When Mn substituting for Fe (Mn_Fe) in Zr₅FeSb₃ (P6₃/mcm, no. 193) (1-in-4 replacement) is calculated with DFT (PBEsol), the energy of substitution is 0.48 eV.
We ran DFT-LDA on Te substituting for P (4-fold site) in LiP (P21/c) (1 in 32) and found that its total spin magnetic moment of the cell is 0.996 Bohr magnetons and its largest atomic spin magnetic moment is 0.145 Bohr magnetons.
When a neutral F vacancy (site 2 of 3) in AgCu4F8 (C2/m) (26-atom cell, from the pure elements) is calculated with r2SCAN+rVV10 (remark: doubtful: it includes the strain energy of another functional's geometry), the energy of formation is 3.76 eV.
We ran DFT (PBEsol) on S substituting for Te (S_Te) (site 2 of 4) in Pb₅SnTe₆ (P2/m, no. 10) (1-in-12 replacement) and found that its theoretical maximum gap around the Fermi energy is 0.350 eV and its theoretical occupied-unoccupied gap is 0.350 eV.
We ran optB88-vdW on the (11-20) surface of LuCuSi (P6₃/mmc, no. 194) (4.1 Å slab) and found that its theoretical bandgap is 0.28 eV.
We ran rev-vdW-DF2 on Ga substituting for Zn (Ga_Zn) (next to 4 Ir and 6 Zn) in SrIr₅Zn₇ (C2, no. 5) (1-in-14 replacement) and found that its N(E) within ~0.4 eV of E_F is 0.564 states/eV per atom.
When the (010) surface of Pd₂Se₃ (Pbcn, no. 60) (6.5 Å slab) is calculated with r2SCAN meta-GGA, the vacuum work function is 5.56 eV.
When BaCaFe2O6 (P4/mmm) is calculated with PBEsol+DMFT, the max. long-lived d moment (PM state) is 3.719 Bohr magnetons and the max. d-shell μ_inst is 3.885 Bohr magnetons.
We ran PBEsol+DMFT on a (100) film of SrCu2As2 (about 11 Å thick (on the ordered crystal's own axes), with Pd for the outermost Cu) and found that its max. long-lived d moment (PM state) is 0.020 Bohr magnetons, its max. d-shell μ_inst is 0.748 Bohr magnetons and its m*/m_band is 1.006.
We ran HSE06 hybrid DFT on a neutral Sn vacancy defect (v_Sn) in SnGeTe₃ (P-31m, no. 162) (cell size N_atoms = 30) and found that its N(E) within ~0.4 eV of E_F is 0.272 states/eV per atom.
When a film, in (10-10) orientation, of RhIn₂ (thickness ≈ 13 Å, Mg substituted for the outermost In) is calculated with r2SCAN meta-GGA, the vacuum work function is 3.70 eV.
When SrPdZnGe2 (I-4m2) is calculated with r2SCAN+SOC, the heat of formation is -0.59 eV per atom.
When the (101) surface of BaCaPb (P4/nmm) (13.3 Å film) is calculated with r2SCAN+rVV10, the ionization energy is 3.84 eV.
When SrRhF₆ (R-3m, no. 166) is calculated with HSE06 hybrid DFT, the largest atomic spin magnetic moment is 0.747 Bohr magnetons.
We ran DFT (PBEsol) on the (110) surface of AgAt (silver astatide) (F-43m, no. 216) (7.0 Å slab) and found that its ionization energy is 5.20 eV.
When In substituting for Sn (In_Sn) in Cu₁₀Sn₃ (P6₃/m, no. 176) (1-in-6 replacement) is calculated with DFT (PBEsol) (remark: doubtful), the N(E) within ~0.4 eV of E_F is 0.227 states/eV per atom.
When a film, in (100) orientation, of InAlO₃ (ca. 10 Å thick, in the ordered crystal's own setting, outermost O sites occupied by S) is calculated with HISS, the ionization energy is 7.69 eV.
We ran HSE06 hybrid DFT on La₂YIn₃S₆ (C2/m, no. 12) and found that its theoretical bandgap is 1.96 eV.
When La5In3 (I4/mcm) is calculated with HSE06 hybrid DFT (remark: doubtful: it includes the strain energy of another functional's geometry), the heat of formation is -0.54 eV per atom.
We ran r2SCAN meta-GGA on Cu substituting for Sn in Ag2SnSiTe4 (Fmm2) (1 in 4) and found that its theoretical maximum gap around the Fermi energy is 0.402 eV and its theoretical occupied-unoccupied gap is 0.000 eV.
We ran OFR2 on Ti substituting for Bi in Bi4Ge3O12 (I-43d) (1 in 8) (remark: doubtful: it includes the strain energy of another functional's geometry) and found that its energy of substitution is -2.77 eV.
When SrRuAgP (P4/nmm, no. 129) is calculated with MACE-MPA-0 (machine-learned potential), the polycrystalline shear modulus in the Voigt-Reuss-Hill approximation is 21.82 GPa, the Hill-averaged Young's modulus is 58.24 GPa, the elastic stiffness coefficient c11 is 128.4 GPa, the elastic stiffness coefficient c12 is 62.32 GPa, the elastic stiffness coefficient c13 is 31.81 GPa and the elastic stiffness coefficient c33 is 65.26 GPa.
We ran GAM on the (110) surface of PdAg₂F₅ (C2/c, no. 15) (9.6 Å slab) and found that its theoretical direct gap E_g,dir is 0.229 eV.
When Si substituting for C (next to 4 Mo and 2 W) in WMoC2 (Imm2) (1 in 16) is calculated with r2SCAN+SOC, the N(E) within ~0.4 eV of E_F is 0.207 states/eV per atom.